Computed values

Compound	Space group	Case	Method	Remark	Defect formation energy [eV]
Co7Ge4	P-6m2	neutral Co vacancy (site 2 of 4), 33-atom cell, Co-rich	PET-OMat-S (machine-learned potential)	-	0.71
ZrNi4P2	P42/mnm	neutral nickel antisite on the phosphorus site, 28 atoms per supercell, pure elements as reference	BEEF-vdW	doubtful: it includes the strain energy of another functional's geometry	2.75
Pd3CuO6	Cmmm	neutral palladium vacancy (4-fold site), 30 atoms per supercell, pure elements as reference	BEEF-vdW	doubtful: it includes the strain energy of another functional's geometry	2.87
Zr2WMoS8	Pm	neutral sulfur vacancy (site 2 of 8), 24 atoms per supercell, pure elements as reference	HSE06+D3(BJ)	doubtful: it includes the strain energy of another functional's geometry	2.96
HfTi4N4	I4/m	neutral titanium vacancy, 36 atoms per supercell, pure elements as reference	WC	doubtful: it includes the strain energy of another functional's geometry	3.88
CaH2O2	P21/c	neutral O vacancy (5-fold site), 40-atom cell, from the pure elements	DFT-LDA	doubtful: it includes the strain energy of another functional's geometry	4.75
Sc2FeSiSn	C2/m	neutral Si interstitial, 30-atom cell, from the pure elements	GGA-PBEsol	-	1.02
Ba2Zr3O8	C2/m	neutral barium vacancy, 26 atoms per supercell, pure elements as reference	MS-B86bl	doubtful: it includes the strain energy of another functional's geometry	8.90